Simulation summary

anatase-type SnO2 (space group I41/amd) was studied in MACE-MPA-0 (machine-learned potential), where its energy relative to the rutile structure equals 74.41 meV/atom.

fluorite-type silicon(IV) oxide (space group Fm-3m, cubic) was studied in r2SCAN+D4 (remark: doubtful: it includes the strain energy of another functional's geometry), where its energy relative to the rutile structure equals 1205 meV/atom.